| compound | system | theory | remark | 298 K enthalpy referenced to the isolated reactants [kJ/mol] |
|---|---|---|---|---|
| the reactant complex of the gas-phase silylation InF3 + Si2Cl6 → In(SiCl3)F2 + SiCl3F | singlet | ωB97M-V//ωB97X-D3(BJ) | not checked against measurements | -56.6 |
| RC for the gas-phase protolysis Sc(N(CH3)2)3 + CH3OH → Sc(N(CH3)2)2(CH3O) + HN(CH3)2 | multiplicity: singlet | ωB97M-V//ωB97X-D3(BJ) | not checked against measurements | -93.2 |
| intermediate of the gas-phase ligand exchange PtH(CH3)(cod) + SiH4 → PtH2(cod) + SiH3CH3 | singlet, whose only reacting bonds are the old Pt-C and the new Pt-H; cod: 1,5-cyclooctadiene | PBE0-D3(BJ)//ωB97X-D3(BJ) | not checked against measurements | -17.0 |
| the reactant complex of the gas-phase abstraction Mo(PhMe)2 + H → Mo(cyclo[C(CH2)CHCHCHCHCH])(PhMe) + H2 | doublet | ωB97M-V//ωB97X-D3(BJ) | not checked against measurements | 0.1 |